Sr₂Mg₂P₃ [C2/m], n-type conduction by HSE06+SOC -> thermoelectric power (TEP) at 600 K with doping of 1e+18 per cubic centimetre -584 uV/K, thermoelectric power (TEP) at 600 K with doping of 1e+19 per cubic centimetre -387 uV/K, thermoelectric power (TEP) at 600 K with doping of 1e+20 per cubic centimetre -197 uV/K, thermoelectric power (TEP) at 600 K with doping of 1e+21 per cubic centimetre -32 uV/K
Tl3SbS3 [R3m], electrons by HSE06+SOC -> thermoelectric power (TEP) at 600 K with doping of 1e+18 per cubic centimetre -576 uV/K, thermoelectric power (TEP) at 600 K with doping of 1e+19 per cubic centimetre -379 uV/K, thermoelectric power (TEP) at 600 K with doping of 1e+20 per cubic centimetre -197 uV/K, thermoelectric power (TEP) at 600 K with doping of 1e+21 per cubic centimetre -66 uV/K
half-Heusler ScPtBi, n-type conduction by HSE06+SOC -> thermoelectric power (TEP) at 600 K with doping of 1e+18 per cubic centimetre 2 uV/K, thermoelectric power (TEP) at 600 K with doping of 1e+19 per cubic centimetre -54 uV/K, thermoelectric power (TEP) at 600 K with doping of 1e+20 per cubic centimetre -105 uV/K
Ag₂MgSiSe₄ [I4̄2m], holes by r2SCAN+SOC -> thermoelectric power (TEP) at 600 K with doping of 1e+18 per cubic centimetre 708 uV/K, thermoelectric power (TEP) at 600 K with doping of 1e+19 per cubic centimetre 510 uV/K, thermoelectric power (TEP) at 600 K with doping of 1e+20 per cubic centimetre 314 uV/K, thermoelectric power (TEP) at 600 K with doping of 1e+21 per cubic centimetre 135 uV/K